Within GGA-PBEsol, B2PSb(11-20) surface (R3m, #160) (thickness t = 5.2 Å) is found to have an E_vac − E_F of 5.36 eV.
Within MACE-MPA-0 (machine-learned potential), NbHfAlO6(100) surface (P42nm, #102) (thickness t = 9.3 Å) is found to have a surface energy per unit area of 0.99 J m-2.
Br replacing O (site 2 of 5) in MoLi4O5 (P-1, #2) (on 1 of 20 sublattice sites) was studied in DD-PBE0 (remark: doubtful), where its calculated largest energy gap near the Fermi level equals 3.010 eV.
Within HISS, SnPbPo2(11-20) surface (R-3m, #166) (thickness t = 4.6 Å) is found to have a calculated bandgap of 1.06 eV.